Computed values

Crystal, Space group, Case, Functional, Remark, Result
ordered Ba0.5Sr0.5TaNO2, #8, -, DFT-PBEsol, -, orientationally averaged effective hole mass (harmonic average) 0.405 m₀; median energy of optical transitions 4.453 eV
Sr2ZnNAs, #11, -, DFT-PBEsol, -, orientationally averaged effective hole mass (harmonic average) 0.189 m₀; shear modulus (VRH average) 34.43 GPa; E_VRH 85.79 GPa; ν_VRH 0.246; longitudinal sound speed in the polycrystalline material 4.544 km/s; polycrystalline transverse sound velocity 2.638 km/s
Cd4Zn2Se5Te, #8, -, DFT (r2SCAN), -, orientationally averaged effective hole mass (harmonic average) 0.279 m₀
Ca6S2OCl6, #162, -, rVV10, -, orientationally averaged effective hole mass (harmonic average) 1.101 m₀; shear modulus (VRH average) 14.43 GPa; E_VRH 37.22 GPa; maximum zone-centre phonon frequency ω_max of the modelled cell 309.4 1/cm; mixing enthalpy with respect to P-3m1 Ca2SCl2 and P-3m1 Ca2OCl2 31.82 meV/atom; ν_VRH 0.289
Cs2InCrI5Cl, #107, -, DFT (r2SCAN), not the ground state, orientationally averaged effective hole mass (harmonic average) 0.167 m₀; maximum atom-resolved spin moment 3.064 Bohr magnetons
K5RbBr6, Cm, -, r²SCAN+D4, doubtful, orientationally averaged effective hole mass (harmonic average) 1.641 m₀
LaScH2I4, #12, -, rVV10, -, orientationally averaged effective hole mass (harmonic average) 2.150 m₀; mixing enthalpy with respect to P63/mmc LaHI2 and P63/mmc ScHI2 27.70 meV/atom
Ga6PSb5, #5, -, DFT (r2SCAN), -, orientationally averaged effective hole mass (harmonic average) 0.082 m₀
NaPSe3, #2, -, r²SCAN-L, -, orientationally averaged effective hole mass (harmonic average) 0.677 m₀
FrLi2AgS2, #12, -, rSCAN, -, orientationally averaged effective hole mass (harmonic average) 1.770 m₀; median energy of optical transitions 5.843 eV
CaLi4As2, #12, -, DFT-PBEsol, -, orientationally averaged effective hole mass (harmonic average) 0.316 m₀
ZnSnS3, R-3, -, r²SCAN+D3(BJ), -, orientationally averaged effective hole mass (harmonic average) 0.540 m₀
Mg3SSe2, #9, -, N12-SX, doubtful, orientationally averaged effective hole mass (harmonic average) 0.658 m₀
ZrPt2S2Se4, Cm, -, rVV10, -, orientationally averaged effective hole mass (harmonic average) 0.576 m₀; shear modulus (VRH average) 21.88 GPa; E_VRH 55.73 GPa; ν_VRH 0.273
Sn2PtSe6, #148, "2D sheet, 1-layer", r²SCAN+rVV10, doubtful: two programs disagree under rev-vdW-DF2, orientationally averaged effective hole mass (harmonic average) 0.791 m₀
PbCdSn2Se2S2, #12, -, DFT (LDA), doubtful: the gap is so narrow that the bands may be inverted, orientationally averaged effective hole mass (harmonic average) 0.222 m₀
ordered MgS0.2Te0.8, #44, -, DFT-PBEsol, -, orientationally averaged effective hole mass (harmonic average) 0.590 m₀
ordered Si0.5Ge0.5S2, #88, -, MS2, -, orientationally averaged effective hole mass (harmonic average) 0.981 m₀
Sr2ZnO2I2, #139, -, rVV10, -, orientationally averaged effective hole mass (harmonic average) 0.762 m₀; shear modulus (VRH average) 21.94 GPa; E_VRH 54.78 GPa; C11 96.51 GPa; C12 56.29 GPa
ZrSnS4, #74, -, DFT (r2SCAN), -, orientationally averaged effective hole mass (harmonic average) 0.728 m₀
CsRbHCl, R3m, -, DFT-PBEsol, doubtful, orientationally averaged effective hole mass (harmonic average) 5.014 m₀
ordered CdBe2Se2.5S0.5, #1, -, DFT-PBEsol, -, orientationally averaged effective hole mass (harmonic average) 0.409 m₀; mixing enthalpy with respect to Cc CdBe2S3 and Cc CdBe2Se3 4.009 meV/atom
ZrBrCl, #160, "2D sheet, 2 ML", DFT (r2SCAN), -, orientationally averaged effective hole mass (harmonic average) 0.452 m₀
LiBa2AgP2, #187, -, N12, -, orientationally averaged effective hole mass (harmonic average) 0.180 m₀